Computed values

Crystal	Symmetry	Case	Theory	Remark	Result
(2×2) reconstruction of clean GaAs(111)A	-	reaction GaCl3(g) → GaCl2* + Cl* (dissociative adsorption; GaCl2 goes to the As atom and Cl to the Ga atom) at two bonded surface atoms (bare Ga and bare As), periodic surface cell, 1.66 nm²	RPBE//r²SCAN+rVV10	not checked against measurements	adsorption energy before reaction, E(adsorbed) − E(separated) -0.60 eV; reaction energy for the lowest-energy site found, from separated reactants to product 1.07 eV
a-InGaZnO (In:Ga:Zn = 5:1:3)	-	Zn atom (bonded to 5 O; 3.98 Å from the defect) at an O vacancy (charge +2; the missing O was bonded to 2 In and 2 Zn; nearest metals In at 2.1 Å, Zn at 2.2 Å, In at 2.6 Å, Zn at 2.8 Å and In at 3.4 Å)	HSE06 on r²SCAN geometries	such values missed their lab check; a learned potential made the glass; the sign means little, as η is near 1	electric quadrupole interaction constant C_Q(⁶⁷Zn) 12.9 MHz
c-boron nitride	-	S–O complex (SN–ON), charge +1, spin 1/2, about Cs symmetry, nucleus: S with 4 B at 1.70 to 1.79 Å, part of the defect, 1.7 Å from the atom with the most spin	PBEsol on HSE06 geometries	this charge is never the stable one	³³S quadrupolar coupling constant CQ -1.64 MHz; spin density integrated over the atom's Voronoi cell 0.058 electrons
normal spinel magnesium aluminate	-	Be incorporated on the Mg sublattice (BeMg)	r²SCAN with HSE06 band edges + a polaron self-interaction correction	-	ZPL of the conduction-band-to-defect transition (initial charge state +1) 6.02 eV; Franck–Condon relaxation energy on electron trapping by the +1 charge state 1.75 eV; average phonon energy for electron capture in charge state +1 69 meV; Huang–Rhys factor (lower bound) for electron capture in the +1 charge state 25.3; classical barrier height Eb for radiationless electron capture at defect charge +1 2.61 eV; PL band width W(300 K) for electron capture by the +1 state 0.88 eV
a free-standing (100) film of 3 cation layers cut from tetragonal (P42/nmc) Hf0.5Zr0.5O2	-	indexed on a 3.6 × 3.6 × 5.2 Å cell, Hf and Zr in alternate planes, bare	r²SCAN+rVV10	not checked against measurements; the film left that phase as it relaxed, and what it became depends on the search	surface excess stress per side of the slab, parallel to the 5.18 Å cell axis (negative if compressive) 0.24 N/m; half the slab's total excess 2D stress perpendicular to the 5.18 Å lattice vector (tensile positive) 3.36 N/m; per-face excess shear stress magnitude along the 5.18 Å cell vector 0.50 N/m
adsorbed 1,5-COD layer on Ir(100)	-	1.19 nm² cell, cod: 1,5-cyclooctadiene	rev-vdW-DF2	lies above a mixture of thinner and denser layers in rev-vdW-DF2	work function of the adsorbate-covered surface at 2.5 per nm² 4.25 eV; mean Bader charge per adsorbate at 2.5 per nm² -0.16 e
reaction RhCp(CO)* → Rh(Cp)* + CO* on Rh(100)	-	-	rev-vdW-DF2	-	stretched Rh-O bond length in the TS geometry (bond breaking) 2.84 Å; magnitude of the TS imaginary frequency with the slab atoms held fixed 83 cm-1; q_Bader(ads) at the TS -0.44 e; ZPE correction to the forward barrier 0.00 eV
a-InGaZnO (In:Ga:Zn = 1:3:2)	-	O atom (bonded to 2 Ga and 1 Zn; 2.81 Å from the defect) at an O vacancy with one H 3.9 Å away (charge -1; as H on metal; the missing O was bonded to 2 Ga and 1 Zn; the metals nearest to the vacant site are Zn at 1.2 Å, Ga at 1.8 Å, Ga at 2.2 Å, Zn at 3.1 Å and Zn at 3.6 Å)	r2SCAN	such values missed their lab check; a learned potential made the glass; metals trap two of the electrons, and in HSE06 such forms are almost never as stable as charge +1; includes a lasting rearrangement of the glass	¹⁷O QCC (C_Q) 5.95 MHz; ηQ 0.55
C (carbon)	Fd-3m	vacancy–Al complex (VC–AlC), charge -1, spin 1, about D3d symmetry, nucleus: Al with 6 C at 2.02 Å, part of the defect, 2.02 Å from the atom with the most spin	HSE06	the isotropic part lacks core polarization	²⁷Al principal hyperfine constant Aii (smallest in magnitude) -80.8 MHz; intermediate-magnitude principal component of A(²⁷Al) -85.7 MHz; largest-magnitude principal component of A(²⁷Al) -85.7 MHz
(101) face of alpha-cristobalite SiO2 carrying 4.9 hydroxyls per square nanometre as single silanols	-	O atom (in C4H12NO3Si; bonded to H and O; donating an H bond to O) of the adsorbed product of the step O-SiH2(NEt2)* + O3 → O-SiH2(NEtCHMe-OOOH)* (earlier: SiH2(NEt2)2 binds at O-H and loses NEt2 as HNEt2), adsorbate coverage of 0.61 per nm²	r²SCAN ΔSCF on r²SCAN+rVV10 geometries	its lab check passed, but had no case like this; the product may have lower forms; less sure, as electrons probably drifted into a level that the hole pulls down	O 1s binding energy (referenced to the vacuum level of the adsorbate-free surface, calibrated to one measured line) 539.40 eV; oxygen 1s core-electron binding energy shift (ΔCEBE) from the same level in the substrate 1.42 eV; final-state (screening) contribution to the O 1s binding energy shift from the substrate line -0.26 eV
Ti(CH3CH(CH3)O)3(SiH3) + SiH3OCH(CH3)2 product channel of the gas-phase Ti(CH3CH(CH3)O)4 + Si2H6 reaction	-	-	PBE0-D3(BJ)//ωB97X-D3(BJ)	not checked against measurements	enthalpy change from reactants to products at 298 K 54.8 kJ mol⁻¹
(CH3)2NNH2* → CH3N(CH2)NH2* + H* on Mo(110) precovered with 1.7 C6H6/nm²	-	cell cross-section 1.75 nm^2	harmonic transition-state theory on r²SCAN+rVV10//rev-vdW-DF2	the same calculation in rev-vdW-DF2 missed its lab check on clean surfaces' barriers; any barrier to entering the layer is left out; may be too fast, as any rise to the separated fragments isn't counted	log10 of the reactive sticking probability at 300 °C, assuming no blocking by the layer 0.0
a-InGaO (In:Ga = 2:1)	-	O atom (bonded to 2 In and 1 Ga; 2.50 Å from the defect) at an O vacancy (charge +2; the missing O was bonded to 4 In; nearest metals In at 2.2 Å, In at 2.3 Å, In at 2.3 Å, In at 2.5 Å and In at 3.6 Å)	r2SCAN	not checked against measurements; a learned potential made the glass; without the cell's charged background, about 0.2 eV higher per unit of positive charge; with the core hole its sign may differ	initial-state oxygen 1s core-electron binding energy minus its mean value in the film without defects -0.19 eV; initial-state chemical shift of the O 1s XPS binding energy from the same atom's defect-free value 0.52 eV
zinc-blende cadmium telluride	F-43m	H–H complex (H_{i}–H_{i}), charge 0, D2d symmetry, local vibrational mode: the 5th highest of 5, a hindered rotation of H2, far from harmonic, degenerate	r2SCAN	-	fraction of the mode's kinetic energy on the other of the two defect H atoms 0.62; KE(H)/KE(mode) for one of the defect's two H atoms 0.17; tilt of the oscillation direction away from ⟨110⟩ for the other H atom of the defect complex 4 °
a-InGaZnO (In:Ga:Zn = 2:3:1)	-	Ga atom (with a share of the trapped electrons; neighbours O at 1.84, 1.96 and 2.15 Å; nearest metal In at 2.84 Å; 1.49 Å from the defect) at an O vacancy (charge 0; the missing O was bonded to 1 In and 2 Ga; nearest metals Ga at 1.5 Å, In at 1.9 Å, Ga at 2.4 Å, Ga at 3.3 Å and Ga at 3.7 Å)	r2SCAN	such values missed their lab check; a learned potential made the glass	⁷¹Ga quadrupolar coupling constant C_Q -34.9 MHz; ηQ 0.86
wurtzite Al0.75Sc0.25N with hafnium substituted on 6.25% of cation sites and a compensating cation-vacancy concentration of 2.08% of cation sites	-	(0001) film, biaxial strain ε = -2%, one Al32Sc12Hf3N48 quasirandom cell, lowest-lying unconstrained +P to −P path found, 48 f.u.	HSE06 on r²SCAN+rVV10 geometries	not checked against measurements	ferroelectric switching barrier 66.8 meV per formula unit